{"compound": "PAsO4", "space_group": "Pnma", "system": "free-standing 2D crystal, 1 layer", "method": "GLLB-SC", "remark": "doubtful", "conduction-band effective mass [m0]": 2.10}
{"compound": "hexagonal close-packed Al(11-20) surface", "system": "9.9 Å film", "method": "SCAN", "work function [eV]": 4.15, "measured": "Al (Fm-3m): work function = 4.17 eV"}
{"compound": "ZrNbF6", "space_group": "Fm-3m", "system": "scandium-for-zirconium substitution, 1 in 4", "method": "r2SCAN", "remark": "doubtful", "average DOS within approximately ±0.4 eV of the Fermi level [states/eV per atom]": 0.832}
{"compound": "Mo2S3Se", "space_group": "P-3m1", "system": "neutral Mo vacancy (next to 6 S), 36-atom cell", "method": "PBE+D3(BJ)", "mean radial displacement of the defect's first coordination shell (positive outward) [Å]": 0.057, "greatest distance moved by any host atom [Å]": 0.101}